First-principles data

Calculations on Nb at the Σ13 (31-40)[0001] symmetric tilt grain boundary in hcp Ru (one solute atom per 0.83 nm²) with r2SCAN (remark: not checked against measurements; the host has moments that may be an artifact) yield a surface segregation energy from a substitutional site in bulk Ru, solute left at its as-cleaved site (negative if bound) of -0.58 eV.

Calculations on Sn-segregated Ru(0001)/α-quartz SiO$_2$(0001) coincidence interface, O-terminated (interfacial solute density of one atom per 0.82 nm², 13:4 surface cells in coincidence at 13.9°, SiO$_2$ side strained by -0.9% and -0.9%) with r2SCAN (remark: not checked against measurements; an idealized interface, with no sites tried inside the SiO2; the fracture surfaces are metastable; the bare oxygen-rich face may have a lower form) yield a surface segregation energy, substitutional solute in bulk Ru to the Ru fracture surface, negative if bound of -2.46 eV.